Calculated properties

a-HfO2 (6.7 OH/nm²), reaction [C6H6O3P]* + HfCl4 → Cl* + [C6H6O3P]HfCl3* at a full inhibitor layer of phenylphosphonic acid (bound by PhPO3H2 + OH* → PC6H5O3* + H* + H2O; 3.3 per nm²), at a gas pressure of 10 Pa, in a 1.19 nm² simulation cell | transition-state theory on optB88-vdW//r2SCAN+rVV10 (remark: not checked against measurements; from a constrained structure, not a true saddle; one patch of a glass that a learned potential made; the top may be a constrained point on the way into the layer; the top of the way in, as none of the reaction's own was located; with estimated vibrations) | Arrhenius Ea of the reaction from the adsorbed state at 250 °C 0.62 eV | log10 of the forward rate constant from the adsorbed state (s⁻¹) at 250 °C 7.5 | log₁₀ of the forward reaction rate per surface site (s⁻¹) at 250 °C, back reaction ignored 3.8
(101) surface of α-cristobalite SiO2 with an areal chlorine density of 4.9 nm⁻², reaction Cl* + Hf(MeCp)2Me(OMe) → OMe* + Hf(MeCp)2MeCl (Hf(MeCp)2Me(OMe) = methoxo(methyl)bis(methylcyclopentadienyl)hafnium), at a gas pressure of 10 Pa, in a 1.63 nm² simulation cell | transition-state theory on HSE06-D3(BJ)//r2SCAN+rVV10 (remark: r2SCAN+rVV10 missed its lab check on sticking probabilities; a higher saddle may lie on the way; an unconfirmed saddle; from a constrained structure, not a true saddle) | Arrhenius Ea of the reaction from the adsorbed state at 250 °C 0.95 eV | log10 of the forward rate constant from the adsorbed state (s⁻¹) at 250 °C 1.0 | log10 kr (reverse reaction, kr in s⁻¹) at 250 °C -3.3 | base-10 logarithm of the reactive sticking coefficient, 250 °C -11.1
bare Cu(111), reaction Ru(tmm)(CO)3 → Ru(tmm)(CO)2* + CO* (Ru(tmm)(CO)3 = tricarbonyl(trimethylenemethane)ruthenium) at a full inhibitor layer of 1,3-diisopropylimidazol-2-ylidene (bound by IiPr → IiPr*; 1.3 per nm²), 1.48 nm² cell, gas at 10 Pa | transition-state theory on rev-vdW-DF2//r2SCAN+rVV10 (remark: not checked against measurements; from a constrained structure, not a true saddle; the inhibitors move aside, over an unknown barrier; the top may be a constrained point on the way into the layer; with estimated vibrations) | Arrhenius Ea of the reaction from the adsorbed state at 250 °C 1.15 eV | log10 of the forward rate constant from the adsorbed state (s⁻¹) at 250 °C 1.0 | log10 kr (reverse reaction, kr in s⁻¹) at 250 °C 3.3 | log₁₀ of the forward reaction rate per surface site (s⁻¹) at 250 °C, back reaction ignored -9.6